* KNa$_{2}$NiO$_{2}$ in I4/mmm, #139, substitutional Sn on the Ni site, 1 out of 5: r2SCAN (remark: doubtful: the cells may be in different spin or electronic states, so their differences needn't come from the stated change) a-axis lattice constant 4.729 Å, cell parameter along the c axis 9.158 Å, average of the 2 shortest interatomic distances from the doping site 1.995 Å, ΔV$_{atom}$/V$_{atom}$ 5.867 %
* HgSnBi2 in R-3m: PET-OMat-S (machine-learned potential) (remark: doubtful: it relaxed to a cell whose proportions differ from the given one's by over 8%) C44 11.50 GPa, Poisson's ratio (Voigt–Reuss–Hill average) 0.407, isotropic aggregate V$_{P}$ 2.227 km s⁻¹, S-wave velocity of the polycrystalline material 0.880 km s⁻¹, Debye temperature Θ$_{D}$ from the average sound velocity 94.18 K